DFT results

formula  symmetry  theory  formation energy [eV per atom]
Sr4LaTe5  No. 139  r²SCAN+rVV10  -1.98